Simulation summary

compound	symmetry	system	theory	remark	work function Φ [eV]
LaIrSbO	P4/nmm	(100) surface, 6.3 Å film	r2SCAN	-	3.5
Sc₂HfNiCu₂Al₃	Amm2, orthorhombic	(010) facet, film thickness 12.0 Å	HSE06	-	3.6
ordered Hf₀.₂Zr₀.₈Zn	P4/mmm, tetragonal	(110) facet, film thickness 9.3 Å	optB88-vdW	-	4.3
Mg₃Zr₂	R3̄m, rhombohedral	(0001) facet, film thickness 12.9 Å	HSE06	-	3.8
Zr2Sn	I4/mcm	(101) surface, 8.7 Å film	HISS	-	3.6
SrAuP	Immm	(100) surface, 6.4 Å film	optB88-vdW	-	3.3
TaNb2Mo3	P4/mmm	(110) surface, 6.8 Å film	r2SCAN+SOC	-	4.7
LiCrSe₂	-	(112̄0) surface slab, t_film ≈ 7 Å, surface ∥ parent {110}_cubic, outermost Li → Na	PBEsol	-	4.0
Ca3ZnAl3Sn2	P-62m	(10-10) surface, 18.8 Å film	PBEsol	-	3.2
Hf₂Nb₂CN₂	Imm2, orthorhombic	(010) facet, film thickness 11.1 Å	HSE06	-	3.1
CaPdCuZn	R3m, rhombohedral	(112̄0) facet, film thickness 4.3 Å	PBEsol	-	4.0
La₅Ga₂	Ibam, orthorhombic	(010) facet, film thickness 15.0 Å	PBEsol	-	2.6
ordered Ba₀.₅Sr₀.₂₅Ca₀.₂₅	P4mm, tetragonal	(110) facet, film thickness 16.9 Å	PBEsol	-	2.6
TiV2Cr	P4/mmm	(110) surface, 6.2 Å film	PBEsol	-	4.7
Ni₃Sn	Pmmn, orthorhombic	(001) facet, film thickness 4.5 Å	PBEsol	-	4.7
ReGa₃	P4₂/mnm, tetragonal	(100) facet, film thickness 9.7 Å	r2SCAN	-	4.4
Fe₂CoPt	I4̄m2, tetragonal	(100) facet, film thickness 3.6 Å	HSE06	-	4.2
Ag₈Sb	I4/mmm, tetragonal	(100) facet, film thickness 8.7 Å	HSE06	doubtful	4.2
Mg3PtAu2	P4/mmm	(101) surface, 9.1 Å film	PBEsol	-	3.9
Ti₂Nb₃N₅	C2/m, monoclinic	(001) facet, film thickness 19.4 Å	WC	-	3.0
Ti₅Ru₃	-	(110) surface slab, ca. 9 Å thick, outermost ruthenium exchanged for iron	HISS	-	4.3
SrMnZrN₃	-	(110) surface slab, thickness t ≈ 9 Å (ordered-cell indices), Pb substitution at the outermost Sr sites	PBEsol	-	3.7
Ti₂Cr₂C₃	C2/m, monoclinic	(001) facet, film thickness 14.4 Å	PBEsol	-	4.2
TaW6	I4/mmm	(001) surface, 11.1 Å film	HSE06	-	4.0
SrAgCu	P-6m2	(11-20) surface, 8.9 Å film	PBEsol	-	3.3
MnPt₆Zn₅	Cmmm, orthorhombic	(010) facet, film thickness 6.0 Å	PBEsol	not the ground state	4.9
SnAsTe₃	R3m, rhombohedral	2D sheet, 3L	r2SCAN+rVV10+SOC	-	5.0
Ta₃Ru₂Al	P4/mmm, tetragonal	(110) facet, film thickness 8.4 Å	HSE06	-	4.6
Fe₂Ni	Pnma, orthorhombic	(100) facet, film thickness 10.0 Å	r2SCAN	-	4.0
ScPtAgIn	-	(110) film, about 12 Å thick, with Au for the outermost Ag	PBEsol	-	4.3
YNi₂Sb₂	-	(100) surface slab, thickness t ≈ 9 Å (ordered-cell indices), Fe substitution at the outermost Ni sites	r2SCAN	-	4.2
Ni₃C	P6₃22, hexagonal	(112̄0) facet, film thickness 6.8 Å	r2SCAN+rVV10	-	4.6